Simulation summary

* wurtzite indium phosphide(11-20) slab (P63mc), 8.4 Å film: r²SCAN CBM depth below vacuum 3.76 eV [observed: InP (cubic, F-43m): electron affinity = 4.38 eV]
* Al4CuRu(11-20) slab (R-3m), 4.1 Å film: PET-MAD-S 1.6 (machine-learned potential) γ_surf 1.45 J/m^2
* ordered In0.5Ga0.5N(11-20) slab (R-3m), 9.4 Å film: GGA-PBEsol γ_surf 1.51 J/m^2
* MoPI (P63mc): rev-vdW-DF2 E_f -0.14 eV/atom
* titanium orthosilicate (F-43m), substitutional fluorine on the oxygen site (FO), 25% F: GGA-PBEsol lattice parameter a 8.109 Å, average of the 2 shortest interatomic distances from the doping site 1.867 Å, per-atom volume change ΔV/V_0 7.674 %
* Cs2Ge2Cl3Br3 (Cm): DFT-LDA mean Cl NN distance 2.449 Å
* ZrHfCs4I7Br5 (P1): r²SCAN (remark: doubtful) directional harmonic mean hole mass ⟨1/m_h*⟩⁻¹ 0.778 m₀
* ordered SnS1.5Se0.5 (Cm), neutral selenium vacancy (VSe) (site 2 of 2), 24-atom cell, from the pure elements: r2SCAN+D3(BJ) formation energy 1.76 eV
* silver thiophosphate(100) slab (Pmn21), 11.3 Å film: PBE+D3(BJ) (remark: doubtful: it includes the strain energy of another functional's geometry) γ_surf 0.48 J/m^2
* ordered In0.5Ga0.5As(11-20) slab (P3m1), 4.1 Å film: PET-OMat-S+D3(BJ) (machine-learned potential) γ_surf 0.56 J/m^2
* hcp silver(0001) slab, 9.6 Å film: GGA-PBE γ_surf 0.71 J/m^2 [observed: Ag (Fm-3m): mean surface energy = 1.14 J/m² (crystal-vapor)]
* ordered LaMg3.5Cd0.5 (C222): GGA-PBEsol atomic volume 26.3 A^3/atom
* Al3Cu2Ag(100) slab (C2), 6.8 Å film: GGA-PBEsol work function 4.50 eV
* TaMoS4 (P-6m2), neutral tantalum-on-molybdenum antisite (TaMo), 24-atom cell: optB88-vdW average DOS within approximately ±0.4 eV of the Fermi level 0.457 states/eV per atom
* ZnMgSi2O6 (R3): SCAN (remark: doubtful: it includes the strain energy of another functional's geometry) ΔE_mix vs. R-3 ZnSiO3 and R-3 MgSiO3 -4.290 meV/atom
* Y4Sc2AlInN8 (P1): rev-vdW-DF2 directional harmonic mean hole mass ⟨1/m_h*⟩⁻¹ 0.751 m₀
* 4H-tin disulfide (P63mc), two-dimensional (2D) nanosheet, 1 layer: r2SCAN+D3(BJ) CBM depth below vacuum 5.18 eV [observed: SnS2 (P-3m1): electron affinity = 4.16 eV (single crystal, 300 K, slight surface contamination, possible band bending, XPS and IPES)]
* magnesium germanium nitride(11-20) slab (P3m1), 4.8 Å film: revPBE+D3(BJ) ionisation energy 4.85 eV
* ordered Hf0.5Ti0.5Si(010) slab (P21/m), 9.2 Å film: PW91 work function 3.73 eV
* ZnPdMgCa2(100) slab (Imm2), 6.5 Å film: GGA-PBEsol work function 3.35 eV
* Nb2PdS6 (C2/m), two-dimensional (2D) nanosheet, 1 layer: rev-vdW-DF2 energy of cleavage 0.38 J/m^2
* CuNi(100) slab (C2/m), 8.1 Å film: revPBE net magnetic moment μ 0.15 μB per atom
* ordered Sn0.5Si0.5O2(110) slab (C2221), 5.1 Å film: r²SCAN calculated band-gap energy 3.40 eV
* AgCu, (001) film, about 9 Å thick, with Ni for the outermost Ag: DFT-LDA (remark: doubtful: the average over energy may be far from the value at the Fermi level itself, and can even change the other way) average DOS within approximately ±0.2 eV of the Fermi level 0.885 states/eV per atom